Within LAK on r²SCAN geometries, InGaZnO4:Re (R3m, 11.1% substitution on the In site, [Re] = 1.4×10²¹ cm⁻³) (Ga and Zn on separate crystal planes, periodically arranged neutral dopants, cell fixed to the undoped r2SCAN one, spin-orbit interaction omitted) (remark: not checked against measurements) is found to have a mean energy of the majority-spin Re d level in the conduction band above the valence band edge of 5.43 eV, an E_min(Re d, majority spin, CB) − E_VBM of 5.10 eV, an E_top − E_VBM of the majority-spin Re d resonance in the conduction band of 5.84 eV, a filling of the majority-spin Re d level in the conduction band of 0.0 % and a localisation on the Re atom of the majority-spin Re d band in the conduction band of 35 %.